First-principles data

Formula; Space group; Case; Theory; Remark; Result
dissociation of HfF(OH)₃⁺ into HfF(OH)₂ and OH⁺ in the gas phase; -; -; ωB97M-V//ωB97X-D3(BJ); not checked against measurements; dissociation energy at 0 K 7.75 eV
hexagonal lanthanum oxide; -; substitutional copper on the lanthanum site (Cu_La), lowest formation energy configuration for each q; DD-r2SCAN; not checked against measurements; "P_min (q = 0), lowest principal value of the elastic dipole tensor P_ij (P > 0 for expansion) -8.9 eV; middle principal value of the elastic dipole tensor P_ij at q = 0 (positive = expands the crystal) -2.4 eV; P_1 in the 0 charge state (elastic dipole principal values ordered P_1 ≥ P_2 ≥ P_3, positive for dilatation of the crystal) 2.1 eV"
the reaction CCCHCHO* + O* → CCCHCO* + OH* on Cu(111); -; -; RPBE//rev-vdW-DF2; -; transition-state energy relative to the separately adsorbed reactants 1.58 eV
polar o-phase (Pca21) HfO₂ (001) film with 6 layers of metal ions and vacuum on both sides; -; polar axis: c, substitution: O → NH, number per face per cell: 2, cell area: 26 Å², face labels: by as-cut polarization; r2SCAN+rVV10; "not checked against measurements; the film left that phase as it relaxed, and what it became depends on the search"; "mean bond distance from O to its 3 nearest-neighbor cations at the surface the polarization points toward 2.05 Å; average Bader charge of 3-fold coordinated O on the positive polar surface -1.28 e"
neutral loss of CO on electron ionization of gaseous Ir(CO)₂ (products: Ir(CO)⁺ + CO + 2 e⁻); -; -; r2SCAN-D4//ωB97X-D3(BJ); not checked against measurements; thermochemical onset at 0 K 10.99 eV
gas-phase dissociative ionization e⁻ + SiMe(NC4H8) → Si(NC4H8) + CH3⁺ + 2 e⁻; -; ligand: pyrrolidino; r2SCAN-D4//ωB97X-D3(BJ); not checked against measurements; thermochemical onset at 0 K 12.99 eV
CH₂NH* → CH₂* + NH* on the Mo/N-terminated β-Mo₂N(001) surface; -; -; harmonic transition-state theory on RPBE//rev-vdW-DF2; -; "log10 of the rate constant of the forward reaction in s⁻¹ at 200 °C -2.4; log10 of the rate constant of the forward reaction in s⁻¹ at 300 °C 0.4; log10 of the rate constant of the forward reaction in s⁻¹ at 400 °C 2.4; lg(k_rev/s⁻¹) at 300 °C, site-normalised, unit coverages -3.4; log10 of the reactive sticking coefficient at 300 °C -4.5"
interstitial Cu in amorphous Ti₃₇Al₂₇C₃₆; -; seeded in the largest open-volume sites and relaxed, site-averaged; RPBE on r2SCAN geometries; "the same calculation in r2SCAN missed its lab check; a learned potential made the glass; other atoms move most in some hops; single hops understate the barrier to diffusion"; "smallest single-jump activation barrier 0.92 eV; saddle-point solution energy of the lowest-barrier hop vs. bulk Cu 0.85 eV"
amorphous In-Ga-Zn oxide (In:Ga:Zn = 3:1:2); -; "In atom (bonded to 5 O and 1 H; to 6 O without the defect; 2.31 Å from the defect) at an O vacancy holding one H (charge +1; as H on metal; the missing O was bonded to 4 In; nearest metals In at 2.1 Å, In at 2.3 Å, In at 2.3 Å, In at 2.5 Å and Ga at 3.5 Å)"; HSE06 on r2SCAN geometries; "such values missed their lab check, which had only other elements; a learned potential made the glass"; C_Q (e²qQ/h) of ¹¹⁵In -177 MHz
the gas-phase reaction BBr3(CO) → BBr3 + CO; -; -; ωB97M(2)//PBE0-D3(BJ); this method missed its lab check; bond dissociation enthalpy, ΔH_298 3.0 kJ mol⁻¹
tungsten (W); Im3̄m, no. 229; under uniaxial strain perpendicular to (100), in-plane lattice parameters fixed; DFT (r2SCAN); -; d(W–W) (most elongated W–W bond, tensile strain ε = 15%) 3.642 Å
diamond cubic Si; Fd-3m; interstitial Nb, in its lowest form at each charge; hybrid DFT (HSE06); the spin is unsure; "(+2/+1) charge transition level above the VBM at -1.5% hydrostatic volume change 0.194 eV; (+2/+1) charge transition level above the VBM at +1.5% hydrostatic volume change 0.240 eV; charge transition level ε(+2/+1) relative to the VBM at -2% biaxial strain in the (001) plane, most favorable defect orientation 0.065 eV; charge transition level ε(+2/+1) relative to the VBM at +2% biaxial strain in the (001) plane, most favorable defect orientation 0.069 eV; thermodynamic transition level (+2/+1) relative to the valence band maximum, uniaxial stress along [110] giving -1% strain, energetically preferred orientation 0.133 eV; thermodynamic transition level (+2/+1) relative to the valence band maximum, uniaxial stress along [110] giving +1% strain, energetically preferred orientation 0.185 eV"
isolated Sb⁰–Ir⁰ atom pair; -; lowest-lying state found, measured from the free-atom dissociation limit; scalar-relativistic ωB97M-V; not checked against measurements; "potential energy of interaction with the atoms 0.9 Å apart 492.4 eV; potential energy of interaction with the atoms 1 Å apart 312.0 eV"
bare Mo(110); -; reaction WF6 → WF5* + F*, 1.12 nm² cell; rev-vdW-DF2//r2SCAN+rVV10; "r2SCAN+rVV10 missed its lab check on barriers; a higher saddle may lie on the way; a lower path may exist"; ΔE_TS (vs. separated reactants) -1.64 eV
amorphous Si3N4 with 4.3 NH2 and 4.3 NH per nm²; -; reaction N-H* + PH2(tBu) → N-PH2* + isobutane (PH2(tBu) = (tert-butyl)phosphine), 1.16 nm² cell; r2SCAN+rVV10; "one patch of a glass that a learned potential made; the slab has a lower form"; "d_TS(H–C) of the bond formed in the reaction 1.77 Å; d_TS(P–N) of the bond formed in the reaction 1.85 Å; d_TS(N–H) of the bond cleaved in the reaction 1.09 Å; d_TS(P–C) of the bond cleaved in the reaction 2.56 Å; lower bound on the imaginary frequency of the transition state 413 1/cm"
F-43m SiGe host with tin incorporated at 1.56% of the silicon lattice positions (3.7×10²⁰ cm⁻³); -; ordered alloy supercell, periodic charge-neutral doping, pristine r2SCAN lattice constants, SOC not included; TASK on r2SCAN geometries; not checked against measurements; number of delocalized host-band carriers per dopant atom 0.00
the gas-phase reaction MoOF4 → MoF4 + O; -; -; ωB97M-V//PBE0-D3(BJ); "not checked against measurements; unsure, as CCSD(T) disagrees"; "bond dissociation enthalpy, ΔH_298 547.1 kJ mol⁻¹; Gibbs free energy change of the reaction at 298 K and 1 bar 497 kJ mol⁻¹; Gibbs free energy change of the reaction at 500 K and 1 bar 463 kJ mol⁻¹; Gibbs free energy change of the reaction at 700 K and 1 bar 431 kJ mol⁻¹"
aqueous-phase reaction between H₂O and SiF₃(OAs(OH)₂) producing As(OH)₃ and SiF₃(OH); -; 1 mol dm⁻³ in pure water, undissociated forms, no explicit solvent; DLPNO-CCSD(T)/CBS//B3LYP-D4 plus ωB97M-V/SMD solvation; checked against only a few measurements; ΔG_rxn at 25 °C -4.2 kJ mol⁻¹
ZrO₂ in space group Pca2₁ (No. 29); -; (001) thin film, 0% biaxial misfit strain, collective polarization reversal with the roles of the polar and spacer layers interchanged; DFT (r2SCAN); not checked against measurements; "ferroelectric switching energy barrier 42.4 meV per formula unit; P_s along c (ΔP/2) 51.7 μC/cm2"
Ni(NO)(ads) → Ni(ads) + NO(ads) on NiSi(111) with mixed Ni/Si termination; -; -; optB88-vdW//rev-vdW-DF2; "the same calculation in rev-vdW-DF2 missed its lab check; the surface itself rearranges"; energy barrier for the surface reaction from the adsorbed initial state 0.58 eV
reaction Zr(cyclo[CCHCHCHCH])(N(CH3)2)3* → Zr(N(CH3)2)3* + cyclo[CCHCHCHCH]* on Si-terminated ZrSi2(021) (axes c < a < b); -; -; optB88-vdW//rev-vdW-DF2; this method puts whole depositions too far uphill; reaction energy for separately adsorbed reactants and products 0.01 eV
gas-phase reaction WF6 + Si(CH3)(OSiH3)3 → W(CH3)F5 + SiF(OSiH3)3; -; "second reactant: a molecular model of a methyl; surface modeled: a low-k organosilicate"; ωB97M-V//ωB97X-D3(BJ); not checked against measurements; Δ‡H at 298 K (singlet PES, referenced to separated reactants) 211.0 kJ mol⁻¹
gas-phase dissociative ionization e⁻ + HfCp(OH)2 → HfCp(OH)⁺ + OH + 2 e⁻; -; -; ωB97M-V//ωB97X-D3(BJ); not checked against measurements; thermochemical onset at 0 K 11.54 eV
amorphous Ga2O3; -; "Ga atom (bonded to 4 O; to 5 O without the defect; 2.48 Å from the defect) at an O vacancy (charge 0; the missing O was bonded to 3 Ga; nearest metals Ga at 1.5 Å, Ga at 1.6 Å, Ga at 2.5 Å, Ga at 3.3 Å and Ga at 3.3 Å)"; LAK on r2SCAN geometries; "such values missed their lab check; a learned potential made the glass; the sign means little, as η is near 1"; ⁷¹Ga quadrupole coupling constant (C_Q) -17.9 MHz